DFT results

[GGA-PBE] Cu1 O3 Sr2 in Immm, -2.4% equibiaxial strain in (001): longest center-to-vertex distance in the Cu coordination polyhedron = 1.997 Å, lattice strain perpendicular to the (001) planes = 1.673 %
[GGA-PBE] C1 Cu3 Se1 in Pmmm, under uniaxial strain of +1.5% in the [100] direction: longest center-to-vertex distance in the Cu coordination polyhedron = 2.001 Å, average strain perpendicular to the loading direction = -0.406 %
[GGA-PBE] Cu1 Pt3 in Pmmm, external pressure of 7.5 GPa: longest center-to-vertex distance in the Cu coordination polyhedron = 2.740 Å, relative volume change = -3.108 %
[LDA] Cu1 Ni1 Rh2 in Cm, under uniaxial strain of -1.5% in the [100] direction: longest center-to-vertex distance in the Cu coordination polyhedron = 2.640 Å, average strain perpendicular to the loading direction = 0.614 %
[r²SCAN] spinel CuCrTiS4 in Imma, -0.5% equibiaxial strain in (100): longest center-to-vertex distance in the Cu coordination polyhedron = 2.252 Å, lattice strain perpendicular to the (100) planes = 0.381 %
[r²SCAN] Ag5 Cu1 Sn2 in Pm, under uniaxial strain of -2% in the [010] direction: longest center-to-vertex distance in the Cu coordination polyhedron = 3.129 Å, average strain perpendicular to the loading direction = 0.815 %
[GGA-PBEsol] Au1 Cu5 Sn2 in Amm2, +0.5% equibiaxial strain in (010): longest center-to-vertex distance in the Cu coordination polyhedron = 3.087 Å
[GGA-PBEsol] Ag1 Cu2 Ni1 in P2, +1.5% equibiaxial strain in (001): longest center-to-vertex distance in the Cu coordination polyhedron = 2.727 Å, lattice strain perpendicular to the (001) planes = -1.125 %